Within r2SCAN, Rb2AuBi (space group Cmcm) is found to have a formation energy of -0.52 eV/atom.
Within LDA, AlInNb2O8 (aluminum indium niobium oxide) (space group Cm) is found to have a formation energy of -2.86 eV/atom.
Within HSE06, AuAgO2 (gold silver oxide) (space group Pmna) is found to have a formation energy of -0.04 eV/atom.
Within HSE06, intermetallic TaCu2Al (space group Fm-3m) is found to have a formation energy of 0.01 eV/atom.
LuCuO2 (lutetium copper oxide) (space group P6_3/mmc) was studied in PBEsol+D3(BJ) (remark: doubtful: it includes the strain energy of another functional's geometry), where its formation energy equals -2.33 eV/atom.
LaRhTe (lanthanum rhodium telluride) (space group F-43m) was studied in PET-OMAD-S (machine-learned potential), where its formation energy equals -1.07 eV/atom.
Y2HfP3 (yttrium hafnium phosphide) (space group I4/mmm) was studied in rev-vdW-DF2, where its formation energy equals -1.55 eV/atom.
Within PET-OMat-S (machine-learned potential), intermetallic RuRh2Pt (space group I-4m2) is found to have a formation energy of 0.01 eV/atom.
D019 Ti3Sn (space group P6_3/mmc) was studied in LDA, where its formation energy equals -0.37 eV/atom.
Within RPA@r2SCAN, AuCuSb (space group F-43m) is found to have a formation energy of 0.05 eV/atom.
Within PBEsol, RbCdSbCl6 (space group P312) is found to have a formation energy of -1.26 eV/atom.
Within r2SCAN+D3(BJ)+SOC, Cd3In2GaAs3S3 (space group Cm) (remark: doubtful: it includes the strain energy of another functional's geometry) is found to have a formation energy of -0.61 eV/atom.
Zr3C (zirconium carbide) (space group Immm) was studied in r2SCAN+rVV10, where its formation energy equals -0.50 eV/atom.
ScSbS2F2 (space group Pmn21) was studied in SevenNet-l3i5+D3(BJ) (machine-learned potential), where its formation energy equals -2.05 eV/atom.
Within HSE06, Cs2MoOBr5 (space group I4mm) is found to have a formation energy of -1.53 eV/atom.
Y2ScInN4 (yttrium scandium indium nitride) (space group R3m) was studied in PBEsol, where its formation energy equals -1.40 eV/atom.